{"compound": "(112̄0)-oriented rhombohedral VWCN surface", "space_group": "R3m, no. 160", "system": "thickness t = 7.6 Å", "method": "r2SCAN", "density of states N(E) averaged over approximately EF ± 0.2 eV [states/eV per atom]": 0.557}
{"compound": "(110)-oriented orthorhombic chromium vanadate surface", "space_group": "Cmcm, no. 63", "system": "thickness t = 9.2 Å", "method": "PBE", "maximum atom-resolved spin moment [μB]": 2.356}
{"compound": "(100)-oriented monoclinic yttrium tantalate surface", "space_group": "P2₁, no. 4", "system": "thickness t = 5.2 Å", "method": "PBE", "average nearest-neighbor distance ⟨dNN⟩ [angstrom]": 1.980, "film thickness measured between the outermost atomic centers [angstrom]": 4.374, "shortest interatomic contact [angstrom]": 1.846}
{"compound": "Cu2InAlO4", "space_group": "R-3m", "method": "SevenNet-0 (machine-learned potential)", "remark": "without LO-TO splitting", "top zone-centre optical mode [1/cm]": 741}
{"compound": "BaSrZrTiO6", "space_group": "Pmmm", "method": "rSCAN", "remark": "doubtful: it includes the strain energy of another functional's geometry", "energy of mixing ΔE_mix (reference states: Ba₂ZrTiO₆ and Sr₂ZrTiO₆, both in space group P4/mmm) [meV/atom]": 3.217}
{"compound": "trigonal Ge₇C", "space_group": "P3m1, no. 156", "system": "neutral Ge vacancy defect (site 7 of 7), 32 atoms per supercell", "method": "LDA", "density of states N(E) averaged over approximately EF ± 0.4 eV [states/eV per atom]": 0.242}
{"compound": "rock-salt YBi", "space_group": "Fm-3m", "system": "neutral Y interstitial, 32-atom cell, Y-rich", "method": "PBE", "remark": "doubtful", "defect formation energy [eV]": 3.25}
{"compound": "tetragonal HfZrGeSiO₈", "space_group": "I4̄, no. 82", "method": "PBE", "computed band-gap energy [eV]": 4.19}